Calculated properties

Compound & Space group & Case & Theory & Remark & Result \\
\hline
Sr2NiCoO6 & P4/mmm & - & GGA-PBEsol & doubtful & highest spin magnetic moment among all atomic sites 1.846 μB \\
PbCaTiSnO6 & F-43m & lattice fixed to that of PbCaHfSnO6 & GGA-PBEsol & - & mean distance to the closest neighbouring atom 2.170 Å; average Ti-site bond length (6 nearest neighbors) 1.981 Å \\